compound & space group & system & functional & energy of formation [eV/atom] \\
\hline
SrPd2Al & Pnma, orthorhombic & - & DFT (r2SCAN) & -0.72 \\
Mn2Co & I41/amd, tetragonal & NM calculation & DFT (r2SCAN) & 0.47 \\
bcc Zr & - & - & DFT (r2SCAN) & 0.13 \\
Ba12Ga3O5 & Ia-3d, cubic & - & HSE06+D3 & -1.42 \\
Sc4C & P-3m1, trigonal & - & r²SCAN+rVV10 & -0.27 \\
Hf3Ni4Ge4 & Immm & - & DFT (r2SCAN) & -0.70 \\
TaNbS4 & Pm, monoclinic & - & optB86b-vdW & -1.13 \\
Y4AsSe3 & I4/mmm, tetragonal & - & DFT (r2SCAN) & -2.00 \\
AuHg & P63/mmc, hexagonal & - & DFT (r2SCAN) & -0.03 \\
Ba2Ag2Te3 & R-3m & - & DFT (r2SCAN) & -1.25 \\
Hf3SnC2 & P63/mmc, hexagonal & - & DFT (r2SCAN) & -0.95 \\
LaAu3 & P63/mmc, hexagonal & - & DFT (r2SCAN) & -0.74 \\
Zr14Te13 & P-6m2 & no spin & DFT (r2SCAN) & -0.93 \\
BaBi2Nb2O9 & Fmm2, orthorhombic & - & hybrid DFT (HSE06) & -2.30 \\
TbPd2Sn & Fm-3m, cubic & - & DFT (r2SCAN) & -0.90 \\
Zr7Pd16Ga8Sb & Fm-3m, cubic & - & DFT (PBEsol) & -0.70 \\
La3ScO6 & Ia-3, cubic & - & hybrid DFT (HSE06) & -3.50 \\
Pb2Bi2Po2S3 & P-3m1, trigonal & - & optB86b-vdW & -0.40 \\
Rb2AgErCl6 & Fm-3m, cubic & - & r²SCAN+rVV10 & -2.17 \\
YPd3Ga2 & P6/mmm, hexagonal & - & DFT (r2SCAN) & -0.80 \\
hexagonal perovskite Ba3ZnIr2O9 & - & - & DFT (r2SCAN) & -1.94 \\
Ba24Hf5WO36 & P-3 & - & DFT (r2SCAN) & -3.04 \\
TbAs3Te6 & P21/m & - & r²SCAN+rVV10 & -0.39 \\
MgHg3S4 & I-42m, tetragonal & - & hybrid DFT (HSE06) & -0.57 \\
Y2Ge & Pnma, orthorhombic & - & DFT (r2SCAN) & -0.76 \\
RhRuO4 & Cmmm & - & DFT (r2SCAN) & -1.10 \\
OsGa31Sb8As24 & Cm, monoclinic & - & r²SCAN+rVV10 & -0.31 \\
TlCaF3 & R3m & - & DFT (r2SCAN) & -3.26 \\
ZnInGaO4 & R3m, rhombohedral & - & DFT (r2SCAN) & -1.87 \\
LiTi4N5 & C2/m, monoclinic & - & DFT (r2SCAN) & -1.78 \\
Rb2Pb2O3 & I213, cubic & - & DFT (r2SCAN) & -1.40 \\
copper metaborate CuB2O4 & - & - & r²SCAN+U & -2.18 \\